Task: estimate the r2SCAN result for Pr<sub>4</sub>NiSb<sub>4</sub> [P-4m2].
Answer: ΔH<sub>f</sub> -1.26 eV atom⁻¹

Q: What does r2SCAN give for Sr<sub>3</sub>Sn<sub>5</sub> [Cmcm]?
A: The ΔH<sub>f</sub> is -0.63 eV atom⁻¹.

Task: estimate the r2SCAN result for Mg<sub>2</sub>HgAl<sub>2</sub>Se<sub>6</sub> [C2].
Answer: ΔH<sub>f</sub> -1.04 eV atom⁻¹

Q: What does r2SCAN+rVV10 give for AlPoI [Pnma]?
A: The ΔH<sub>f</sub> is -0.51 eV atom⁻¹.